{"compound": "CaRuO4", "space_group": "Pbcn", "system": "(001) surface, ending in O over O", "method": "DFT-r2SCAN", "magnetization integrated within the sphere around each topmost Ru atom [μ_B]": 0.78}
{"compound": "rhombohedral Gd₆IrO₁₂(101̄1)", "space_group": "No. 148", "system": "top layer O, then O and Gd", "method": "DFT-r2SCAN", "magnetization integrated within the sphere around each topmost Gd atom [μ_B]": 6.74, "magnetization integrated within the sphere around each topmost Ir atom [μ_B]": 1.14}
{"compound": "cubic V₂MoFe(110)", "space_group": "No. 225", "system": "top layer V₂MoFe, then V₂MoFe", "method": "DFT-r2SCAN", "magnetization integrated within the sphere around each topmost V atom [μ_B]": 1.61, "magnetization integrated within the sphere around each topmost Mo atom [μ_B]": 0.80, "magnetization integrated within the sphere around each topmost Fe atom [μ_B]": 2.78}
{"compound": "monoclinic Bi₄MnS₇(311̄)", "space_group": "No. 12", "system": "top layer S, then Bi", "method": "DFT-r2SCAN", "magnetization integrated within the sphere around each topmost Mn atom [μ_B]": 4.23}
{"compound": "triclinic La₁₁V₄O₂₆(112̄)", "space_group": "No. 2", "system": "top layer 6 O, then 2 O", "method": "DFT-r2SCAN", "magnetization integrated within the sphere around each topmost V atom [μ_B]": 0.55}
{"compound": "rhombohedral ZnIrF₆(0001)", "space_group": "No. 148", "system": "top layer a half layer of Zn, then 3 F", "method": "DFT-r2SCAN", "magnetization integrated within the sphere around each topmost Ir atom [μ_B]": 0.48}
{"compound": "orthorhombic ZnAlCrS₄(101)", "space_group": "No. 74", "system": "top layer a half layer of Al, then Zn", "method": "DFT-r2SCAN", "magnetization integrated within the sphere around each topmost Cr atom [μ_B]": 2.73}
{"compound": "Ba2CoO4", "space_group": "Pnma", "system": "(100) surface, ending in O (out of BaO) over Ba (out of BaO) and Ba", "method": "r2SCAN+U", "magnetization integrated within the sphere around each topmost O atom [μ_B]": 0.15, "magnetization integrated within the sphere around each topmost Co atom [μ_B]": 2.11}
{"compound": "rhombohedral cobalt hexafluorozirconate(011̄2)", "space_group": "No. 148", "system": "top layer a half layer of F, then 2 F and CoZr", "method": "r2SCAN+U", "magnetization integrated within the sphere around each topmost Co atom [μ_B]": 2.61}
{"compound": "cubic Cr₃Al(111)", "space_group": "No. 223", "system": "top layer a half layer of Cr, then Al", "method": "DFT-r2SCAN", "magnetization integrated within the sphere around each topmost Cr atom [μ_B]": 3.55}
{"compound": "CaCuCrS3", "space_group": "P21/m", "system": "(10-1) surface, ending in Ca over S", "method": "DFT-r2SCAN", "magnetization integrated within the sphere around each topmost Cr atom [μ_B]": 2.74}
{"compound": "orthorhombic FeCoP(001)", "space_group": "No. 62", "system": "top layer Fe, then P", "method": "DFT-r2SCAN", "magnetization integrated within the sphere around each topmost Fe atom [μ_B]": 2.82}
{"compound": "Mn3Fe4V6O24", "space_group": "P-1", "system": "(001) surface, ending in half a plane of O over Fe", "method": "r2SCAN+U", "magnetization integrated within the sphere around each topmost Fe atom [μ_B]": 3.77, "magnetization integrated within the sphere around each topmost Mn atom [μ_B]": 3.99}
{"compound": "hexagonal Fe₂BP₃O₁₂(0001)", "space_group": "No. 176", "system": "top layer Fe, then 3 O", "method": "r2SCAN+U", "magnetization integrated within the sphere around each topmost Fe atom [μ_B]": 3.68}
{"compound": "monoclinic Cs₂NaCoF₆(100)", "space_group": "No. 12", "system": "top layer Cs, then F", "method": "r2SCAN+U", "magnetization integrated within the sphere around each topmost Co atom [μ_B]": 3.15}
{"compound": "wolframite-type manganese molybdate(010)", "system": "top layer 2 O, then Mn", "method": "r2SCAN+U", "magnetization integrated within the sphere around each topmost Mn atom [μ_B]": 4.01}
{"compound": "Tl2CeP2S7", "space_group": "P21/c", "system": "(001) surface, ending in S over S and Tl", "method": "r2SCAN+rVV10", "magnetization integrated within the sphere around each topmost Ce atom [μ_B]": 0.99}
{"compound": "monoclinic Fe₅Ni₇(312)", "space_group": "No. 12", "system": "top layer Fe₅Ni₇, then Fe₅Ni₇", "method": "DFT-r2SCAN", "magnetization integrated within the sphere around each topmost Fe atom [μ_B]": 3.17, "magnetization integrated within the sphere around each topmost Ni atom [μ_B]": 0.80}
{"compound": "triclinic Fe₂Co₁₃(1̄13)", "space_group": "No. 2", "system": "top layer Fe₂Co₁₃, then Fe₂Co₁₃", "method": "DFT-r2SCAN", "magnetization integrated within the sphere around each topmost Co atom [μ_B]": 1.98, "magnetization integrated within the sphere around each topmost Fe atom [μ_B]": 3.08}
{"compound": "Sr2FeReO6", "space_group": "I4/m", "system": "(001) surface, ending in half a plane of Sr2O2 over FeReO4", "method": "DFT-r2SCAN", "magnetization integrated within the sphere around each topmost Re atom [μ_B]": 0.51, "magnetization integrated within the sphere around each topmost Fe atom [μ_B]": 3.44}
{"compound": "triclinic SrCaNi(PO₄)₂(011̄)", "space_group": "No. 2", "system": "top layer 2 O, then O", "method": "r2SCAN+U", "magnetization integrated within the sphere around each topmost Ni atom [μ_B]": 1.68}
{"compound": "CuZrF6", "space_group": "P-1", "system": "(100) surface, ending in half a plane of Cu over F", "method": "DFT-r2SCAN", "magnetization integrated within the sphere around each topmost Cu atom [μ_B]": 0.76}
{"compound": "BaMn2As2", "space_group": "I4/mmm", "system": "(103) surface, ending in Mn over As", "method": "DFT-r2SCAN", "magnetization integrated within the sphere around each topmost Mn atom [μ_B]": 4.07}
{"compound": "V2O3", "space_group": "Iba2", "system": "(111) surface, ending in 3 O over 2 O", "method": "r2SCAN+U", "magnetization integrated within the sphere around each topmost V atom [μ_B]": 1.50}